First-principles data

crystal & symmetry & method & result \\
\hline
CrMn2CuN & P-4m2 & r2SCAN & total magnetic moment per atom 0.00 μB per atom \\
Sr2InF7 & P21/c & r2SCAN shifted to the HSE06 gap & direct absorption edge (α = 1 μm⁻¹) 7.55 eV; calculated blueshift of the absorption onset from the bandgap 0.08 eV; direct absorption edge (α = 10 μm⁻¹) 8.25 eV; direct absorption coefficient at 589 nm 0.00 per μm; theoretical maximum power conversion efficiency of a 0.5 μm thick solar cell from direct absorption 0.0 % \\
Au$_{3}$FeO$_{6}$ & C2/m, No. 12 & r2SCAN+U & avg. spin mag. moment per Fe (own + induced) 5 μ_B \\
OSn$_{2}$Zr$_{6}$ & P4/mnc, No. 128 & r2SCAN & electronic density of states at the Fermi level N(E$_{F}$) 0.54 per eV per atom \\
Cl$_{6}$MgPt & C2/m, No. 12 & r2SCAN+rVV10 & cell volume per atom 22.9 A^3/atom \\
CaPd2Al & Pmmn & r2SCAN & principal component of the electric field gradient at the calcium site -2.94 ×10²¹ V/m²; η$_{Q}$(Ca) 0.50; magnitude of C$_{Q}$(Ca) 2.90 MHz; highest NQR transition frequency for Ca 0.606 MHz; principal component of the electric field gradient at the palladium site 8.02 ×10²¹ V/m²; η$_{Q}$(Pd) 0.59 \\
Fe$_{2}$Ta$_{3}$ & P4/mmm, No. 123 & r2SCAN & E$_{form}$ -0.02 eV/atom \\
Sc5Bi & Cmmm & r2SCAN & Re ε$_{r}$ at 633 nm wavelength 1.3; ε$_{2}$ at 633 nm 14 \\
CeK$_{4}$La$_{3}$Te$_{8}$ & R$\bar{3}$m, No. 166 & r2SCAN+rVV10 & energy separation between the spin-up and spin-down valence band maxima 0.77 eV; opposite-spin conduction band edge above the CBM 0.12 eV \\
AlGaTiZn & Pmmm, No. 47 & r2SCAN & elastic constant C$_{11}$ 230 GPa; elastic constant C$_{12}$ 66.0 GPa; elastic constant C$_{13}$ 56.6 GPa; elastic constant C$_{22}$ 231 GPa; elastic constant C$_{23}$ 62.9 GPa; elastic constant C$_{33}$ 232 GPa \\
Cs$_{2}$Mn(SeO$_{4}$)$_{2}$·6H$_{2}$O & P2$_{1}$/c, No. 14 & r2SCAN+U & elastic constant C$_{44}$ 7.9 GPa; elastic constant C$_{55}$ 11.5 GPa; elastic constant C$_{66}$ 4.4 GPa; elastic constant C$_{15}$ -5.6 GPa; elastic constant C$_{25}$ 0.4 GPa; elastic constant C$_{35}$ -3.7 GPa \\
Pd15CuZn4 & P4/mmm & r2SCAN & L* 83; a* value 0.00; CIELAB yellow-blue coordinate b* 1; CIELAB chroma 1 \\
Sr2PtZn3Ga4 & P-4m2 & r2SCAN & number of 5d electrons per platinum atom in filled states 9.1; occupied Pt 5d band center relative to the Fermi level -3.32 eV; number of 3d electrons per zinc atom in filled states 9.9; occupied Zn 3d band center relative to the Fermi level -7.55 eV; number of 4s electrons per gallium atom in filled states 1.5; occupied Ga 4s band center relative to the Fermi level -6.31 eV \\
Sr2InGa4Al3 & P-4m2 & r2SCAN & unscreened Drude ħω_p 4.62 eV; lowest unscreened intraband plasma energy over electric-field directions 2.43 eV; lowest bulk plasmon energy 12.61 eV; fraction of incident sunlight absorbed by an opaque specimen 39 %; visible light transmittance of a 10 nm film 15 %; hyperbolic bandwidth 0.42 eV \\
AgCoNNi$_{2}$ & P4/mmm, No. 123 & r2SCAN & volume-specific absorption cross-section σ$_{abs}$/V of a small sphere in H₂O (400–700 nm) 17 μm²/μm³; volume-specific absorption cross-section σ$_{abs}$/V of a small sphere in H₂O (700–1350 nm) 6.9 μm²/μm³ \\
Pt$_{8}$Rh & I4/mmm, No. 139 & r2SCAN & imaginary dielectric function ε$_{2}$ (interband only) at 0.5 eV 102; imaginary dielectric function ε$_{2}$ (interband only) at 0.75 eV 64; imaginary dielectric function ε$_{2}$ (interband only) at 1 eV 50; imaginary dielectric function ε$_{2}$ (interband only) at 1.25 eV 38; imaginary dielectric function ε$_{2}$ (interband only) at 1.5 eV 33; imaginary dielectric function ε$_{2}$ (interband only) at 2 eV 24 \\
molybdenum borocarbide & Cmcm, No. 63 & r2SCAN & average QTAIM atomic volume of Mo 11.8 Å3; average QTAIM atomic volume of B 8.1 Å3; average QTAIM atomic volume of C 9.6 Å3 \\
Ce$_{2}$Cu$_{2}$O$_{2}$SeTe & P4mm, No. 99 & r2SCAN & calculated smallest direct gap 0.31 eV; calculated energy gap including spin-orbit interaction 0.28 eV \\
beta-tin tetraborate & - & r2SCAN & energy separation ΔE to the next valence band 0.16 eV \\
ordered W$_{0.75}$Mo$_{0.25}$Cr & P4/mmm, No. 123 & r2SCAN & imaginary dielectric function ε$_{2}$ (interband only) at 3 eV 26; imaginary dielectric function ε$_{2}$ (interband only) at 5 eV 22 \\
AsPtSe$_{4}$ & C2/m, No. 12 & r2SCAN+rVV10 & R(450 nm) 47 %; R(550 nm) 44 %; R(633 nm) 42 %; R(650 nm) 44 % \\
AgNiCoF6 & C2/c & r2SCAN+U & largest on-site spin moment (sphere-integrated) 3.09 μ_B \\
As$_{3}$La$_{6}$PS$_{2}$ & C2/m, No. 12 & r2SCAN+rVV10 & cell volume per atom 27.7 A^3/atom \\
NaEuGdH6 & P3 & r2SCAN & in-plane (ab) electron effective mass 1.3 mₑ; conduction-band effective mass along c 0.59 mₑ \\
Ca$_{2}$SrTe$_{4}$Y & P2/m, No. 10 & r2SCAN+rVV10 & elastic constant C$_{44}$ 40.1 GPa; elastic constant C$_{55}$ 39.2 GPa; elastic constant C$_{66}$ 29.7 GPa; elastic constant C$_{15}$ -14.4 GPa; elastic constant C$_{25}$ 15.3 GPa; elastic constant C$_{35}$ -0.3 GPa \\
manganese & Cmcm, No. 63 & r2SCAN & average interband ε₂ between 800 and 2500 nm 25 \\
CrFe$_{4}$LiO$_{8}$ & C2/m, No. 12 & r2SCAN+U shifted to the HSE06 gap & direct absorption edge (α = 1 μm⁻¹) 3.23 eV; calculated blueshift of the absorption onset from the bandgap 0.61 eV; direct absorption edge (α = 10 μm⁻¹) 3.46 eV; direct absorption coefficient at 589 nm 0.00 per μm; theoretical maximum power conversion efficiency of a 0.5 μm thick solar cell from direct absorption 2.1 % \\
B$_{2}$CsNbO$_{6}$ & Pmn2$_{1}$, No. 31 & r2SCAN & electron effective mass m* 1.10 mₑ \\
CsNa3TiO4 & P-1 & r2SCAN & Pugh's ductility index (B/G) 2.13; longitudinal elastic wave velocity (v$_{l}$) 4.71 km/s; transverse speed of sound 2.53 km/s; mean sound speed 2.82 km/s; Debye temperature T$_{D}$ 330 K; κ$_{L}$,min 0.84 W m-1 K-1 \\
CrTiV & Amm2, No. 38 & r2SCAN & electronic density of states at the Fermi level N(E$_{F}$) 1.24 per eV per atom \\
C$_{8}$H$_{7}$N$_{3}$O$_{3}$S & P$\bar{1}$, No. 2 & r2SCAN+rVV10 & electron m* at 26° relative to [1$\bar{1}$1] 3.0 mₑ; electron m* at 19° relative to [011] 14 mₑ; electron m* at 10° relative to [110] 15 mₑ \\
η-Fe$_{3}$NNb$_{3}$ & - & r2SCAN & cell volume per atom 13.4 A^3/atom \\